First-principles data

ordered Sc0.8In0.2N (100) [I4/m], 14.4 Å film; PBE; E_vac − E_CBM: 2.76 eV
3C-SiC (110), 6.2 Å film, hydrogen-capped; PBE0@PBE; E_vac − E_CBM: 2.06 eV
Ba3P4 (010) [Fdd2], 9.2 Å film; r²SCAN; E_vac − E_CBM: 1.98 eV
Sc2F3Br3, two-dimensional (2D) nanosheet; PBE (remark: doubtful); E_vac − E_CBM: 3.18 eV
ordered GaTe0.5Se0.5 [P63mc], two-dimensional (2D) nanosheet, 1 layer; HSE06@PBE (remark: doubtful); E_vac − E_CBM: 3.50 eV
α-YbH2 (110), 4.4 Å film; HSE06 (remark: 4f levels left out); E_vac − E_CBM: 1.29 eV
InGaSbAs [R3m], (11-20) surface, 6.5 Å film; PBEsol; E_vac − E_CBM: 4.59 eV
tetragonal scheelite VBiO4 (001) [I41/a], 5.8 Å film; HSE03; E_vac − E_CBM: 4.32 eV
InSb, (110) surface slab, about 9 Å thick, with As for the outermost Sb; PBE; E_vac − E_CBM: 4.16 eV
ZrO2, (100) surface slab, about 8 Å thick, with S for the outermost O; PBEsol; E_vac − E_CBM: 5.25 eV
Si2CGe (11-20) [P3m1], 3.4 Å film; PBEsol; E_vac − E_CBM: 4.29 eV
GeSi5 (100) [Imm2], 5.8 Å film, hydrogen-capped; PBE; E_vac − E_CBM: 3.18 eV
Ge5SiP6 [Cm], sheet, 1 layer; PBE+D3(BJ); E_vac − E_CBM: 3.99 eV
chalcopyrite ZnSiP2 (110), 5.7 Å film; LDA; E_vac − E_CBM: 5.36 eV
GaAlN2 [P3m1], (11-20) surface, 6.3 Å film; PBE; E_vac − E_CBM: 3.54 eV
PtZrHfS6, neutral S antisite on the Pt site (S_Pt) in a sheet, 36-atom cell; PBE (remark: doubtful); E_vac − E_CBM: 4.99 eV
rutile ZnF2 [P42/mnm], (110) surface, 10.0 Å film; PBEsol; E_vac − E_CBM: 5.05 eV
pyrite-type GeO2 (001), 7.1 Å film; LDA; E_vac − E_CBM: 6.79 eV
ordered Zr0.5Ti0.5O2 (010) [Pc], 15.0 Å film; PBE; E_vac − E_CBM: 4.33 eV
ordered In0.5Ga0.5S0.5Se0.5 [R3m], two-dimensional (2D) nanosheet, 4 layers; PBE+D3 (remark: doubtful); E_vac − E_CBM: 4.77 eV
SiO2 [P21], (100) surface, 4.3 Å film; r²SCAN; E_vac − E_CBM: 2.36 eV; vs observed: SiO2 (amorphous): electron affinity = 0.9 eV (298 K)
ordered Hf0.5Zr0.5C (10-10) [R-3m], 3.8 Å film; PBE; E_vac − E_CBM: 3.18 eV
ordered Mg0.5Zn0.5O (11-20) [R-3m], 7.5 Å film; HSE06@PBE; E_vac − E_CBM: 3.43 eV
ordered In0.5Ga0.5Se0.5Te0.5, neutral Se antisite on the Te site (Se_Te) in a sheet, 36-atom cell; PBE0@PBE (remark: doubtful); E_vac − E_CBM: 3.63 eV
GeAsSe, sheet; r2SCAN+rVV10; E_vac − E_CBM: 3.71 eV
Al2GaPAs2 (11-20) [P3m1], 7.9 Å film; SCAN; E_vac − E_CBM: 4.22 eV
BaSe2 (010) [C2/c], 4.8 Å film; r²SCAN; E_vac − E_CBM: 3.82 eV
GeTiO3 [R-3], two-dimensional (2D) nanosheet, 2 layers; rev-vdW-DF2; E_vac − E_CBM: 4.14 eV
wurtzite AlN [P63mc], (10-10) surface, 13.5 Å film; PBEsol+D3(BJ); E_vac − E_CBM: 3.02 eV; vs observed: AlN (P63mc): electron affinity = 1.9 eV
InScBiSbTe6, two-dimensional (2D) nanosheet; PBE; E_vac − E_CBM: 4.91 eV
Ta2O5 (010) [Cmmm], 6.5 Å film; PBEsol; E_vac − E_CBM: 3.72 eV; vs observed: Ta2O5 (phase not stated): electron affinity = 3.3 eV
ordered Ge0.2Si0.8 (100) [C2/m], 11.3 Å film, hydrogen-capped; HSE06@PBE; E_vac − E_CBM: 3.37 eV